First-principles data

| Crystal | Symmetry | System | Theory | Remark | Isotropic ⁶³Cu HFCC [MHz] |
|---|---|---|---|---|---|
| monoclinic HfO2 | No. 14 | barium-copper pair (Ba_Hf–Cu_i), charge 0, spin 1/2, about C1 symmetry, nucleus: Cu with 4 O at 1.90 to 1.93 Å and 2 Hf at 2.55 to 2.56 Å, part of the defect and with the most spin | PBEsol on HSE06 geometries | transition-metal guests' couplings missed their lab check; much of the isotropic part may be the PAW potential's error; the orbital term is left out, and may be large | -240 |
| wurtzite ZnO | - | copper-vacancy pair (Cu_Zn–Va_O), charge 0, spin 1/2, about Cs symmetry, nucleus: Cu with 3 O at 1.91 to 1.95 Å, part of the defect and with the most spin | hybrid DFT (HSE06) | transition-metal guests' couplings missed their lab check; this charge is never the stable one; much of the isotropic part may be the PAW potential's error; the orbital term is left out, and may be large | -233 |
| corundum (Al2O3) | - | lanthanum-copper pair (La_Al–Cu_i), charge +3, spin 1, about C1 symmetry, nucleus: Cu with 6 O at 1.87 to 1.93 Å and 1 Al at 2.27 Å, part of the defect and with the most spin | r2SCAN on HSE06 geometries | transition-metal guests' couplings missed their lab check; much of the isotropic part may be the PAW potential's error; the orbital term is left out, and may be large | -247 |